{"compound": "tetragonal Na2GeN2", "space_group": "#139", "system": "under biaxial strain of -0.75% in the (100) plane", "method": "PBEsol", "remark": "without LO-TO splitting", "top zone-centre optical mode [cm-1]": 964}
{"compound": "orthorhombic distrontium copper trioxide", "space_group": "#71", "method": "PBEsol+DMFT", "maximum dynamically screened moment of a d shell in the paramagnetic state [Bohr magnetons]": 0.145, "largest equal-time local magnetic moment of any d shell [Bohr magnetons]": 0.760, "QP mass enhancement": 1.623}
{"compound": "AgSbS", "space_group": "C2/m", "method": "HSEsol", "remark": "doubtful: this method may have relaxed the cell to another structure than the given one", "calculated band gap [eV]": 0.52}
{"compound": "rhombohedral SrKP", "space_group": "#166", "method": "HSE06", "calculated band gap [eV]": 1.20}